{"formula": "rhombohedral CaTaN2", "sg": "R-3m", "case": "(10-10) facet, 4.5 Å film", "xc": "r2SCAN", "N(E) within ~0.2 eV of EF [states/eV per atom]": 0.345}
{"formula": "orthorhombic PtNi2B", "sg": "Cmcm", "case": "(001) facet, 10.5 Å film", "xc": "r2SCAN", "surface formation energy [J m-2]": 2.06}
{"formula": "Hf2Pd2Au", "sg": "Cmcm", "xc": "optB88-vdW", "N(E) within ~0.2 eV of EF [states/eV per atom]": 0.588}
{"formula": "tetragonal Y2ZnAl", "sg": "P4/mmm", "case": "(110) facet, 5.0 Å film", "xc": "HSE12+SOC", "remark": "doubtful", "N(E) within ~0.2 eV of EF [states/eV per atom]": 0.715}
{"formula": "orthorhombic SnGe5", "sg": "Pmm2", "case": "neutral germanium vacancy (site 7 of 7), 24-atom cell, Sn-rich", "xc": "LDA", "E_form [eV]": 2.28}
{"formula": "triclinic ZnIn2SSe3", "sg": "P1", "case": "antimony on the selenium site (site 2 of 3), 1 in 15", "xc": "LDA", "total magnetization of the cell [μB]": 0.999, "maximum spin magnetic moment on a single atom [μB]": 0.606}
{"formula": "monoclinic Ge4S2SeTe", "sg": "P2_1/m", "case": "(010) facet, 9.8 Å film", "xc": "r2SCAN", "calculated band gap [eV]": 0.60}
{"formula": "orthorhombic MgZnS2", "sg": "Pnma", "case": "(010) facet, 5.5 Å film", "xc": "HISS", "calculated minimum direct energy gap [eV]": 3.490}